LiAlSn2As4 (space group I-4), at 3 GPa; PBE+D3(BJ); volume: 24.1 Å³/atom
dicopper sulfide (space group F-43m); DFT (PBEsol) (remark: doubtful); density of states within about 0.2 eV of the Fermi level: 0.061 states/eV per atom